Calculated properties

| Crystal | Symmetry | System | Functional | Remark | Result |
|---|---|---|---|---|---|
| anatase TiO2 | #141 | Mg-Y pair (Mg_Ti–Y_Ti), in the q = -1 charge state | r2SCAN | - | net Bader charge of one oxygen atom located 3.0 Å from the centre of the defect -1.20 e; net Bader charge of one oxygen atom located 3.2 Å from the centre of the defect -1.20 e; mean Bader charge per atom for 2 Ti atoms lying 3.4 Å from the defect center 2.32 e; net Bader charge of one oxygen atom located 3.7 Å from the centre of the defect -1.20 e; net Bader charge of one oxygen atom located 4.1 Å from the centre of the defect -1.19 e; net Bader charge of one oxygen atom located 5.9 Å from the centre of the defect -1.13 e |
| polar Pca2₁ Hf0.5Zr0.5O2 with cation-site fractions of 6.25% Y and 3.12% W | - | all stresses relaxed to zero, one SQS model Zr15Hf14Y2WO64, homogeneous (not domain-wall) switching with polar and spacer layers swapped | HSE06 on r2SCAN+rVV10 geometries | - | computed band gap (at the transition state) 4.29 eV |
| monoclinic HfO2 | P21/c | Zr on Hf's site next to interstitial H, charge 0, spin 1/2, about C1 symmetry, nucleus: Hf with 7 O at 2.04 to 2.26 Å, 5.67 Å from the atom with the most spin | DD-PBE0 on HSE06 geometries | hardly checked against measurements for such a metal; this charge is never the stable one; the isotropic part lacks core polarization | A_iso(¹⁷⁷Hf) 8.76 MHz; axial part (A∥ − A_iso)/2 of the ¹⁷⁷Hf hyperfine tensor -0.22 MHz |
| gaseous Mn(NH2)(CO)3 | - | name: amidotricarbonylmanganese | G0W0@ωB97X-D3(BJ)//ωB97X-D3(BJ) | not checked against measurements | electron binding energy of occupied level 13, numbered downward from the highest with degenerate levels taken together 25.9 eV; electron binding energy of occupied level 14, numbered downward from the highest with degenerate levels taken together 34.7 eV |
| reaction AlH(CH3)2* → Al(CH3)2* + H* on Al-terminated θ-CuAl2(001) precovered with 3.8 (Cp) per nm² | - | periodic surface cell of 1.83 square nanometres | rev-vdW-DF2 | this method puts whole depositions too far uphill; the surface itself rearranges; an adsorbed state may be short-lived; the search may have missed a lower arrangement of the layer | energy change of the surface reaction, each species adsorbed on its own 0.25 eV |
| Si(100)-(2×1), with one H on each dimer atom | - | band of the bend of SiH bonded to three Si (2 modes per cell) at the reacting site before the step Si-H* + B2H6 → Si-B2H5* + H2, 1.2 nm² cell | rev-vdW-DF2 | - | intensity-weighted band center in the harmonic approximation 592 cm⁻¹ |
| Ru(0001) slab with an ordered (2×2) overlayer of O adatoms in threefold hcp positions (¼ monolayer) | - | N atom (bonded to 2 C and Hf; N-C 1.40 to 1.46 Å, N-Hf 2.11 Å; one of 3 alike) of intact adsorbed Hf(NEt2)4, surface coverage 0.57 nm⁻² | RPBE ΔSCF on r2SCAN+rVV10 geometries | not checked against measurements | core-level N 1s binding-energy shift (relative to N bonded to 2 C and Hf in gaseous Hf(NEt2)4, after adding the adsorbate-free surface's work function) -0.17 eV |
| diffusion of subsurface S toward the Si-terminated NbSi2(10-12) surface | - | 1.0 S nm⁻², initial state: lowest-energy site 2.15–4.3 Å deep, final state: lowest-energy site ≤ 2.15 Å deep | rev-vdW-DF2 | not checked against measurements; metastable, as a structure with a displaced host atom lies over 1 eV lower; the saddle leads to a state with a displaced host atom; not the effective barrier, as the route passes a lower minimum that would trap the atom | energy of the saddle point relative to the starting site, without zero-point energy 0.10 eV |